Calculations on Zn diffusion along the Σ5 (210)[001] symmetric tilt grain boundary in fcc Cu with GGA-PBEsol (remark: the same calculation in r2SCAN missed its lab check; may depend on the cell's width) yield a migration barrier of the Zn_Cu–V_Cu complex in the [001] direction of 0.53 eV and an energy barrier for Zn interstitial or interstitialcy migration along [1-20] of 0.94 eV.